First-principles data

Formula & Space group & Theory & Cell volume per atom [Å³/atom] \\
\hline
LaWF6 & Fm-3m & DFT-PBEsol & 20.6 \\
CdZn$_{2}$In$_{2}$O$_{6}$ & R3m & r2SCAN+rVV10 & 13.3 \\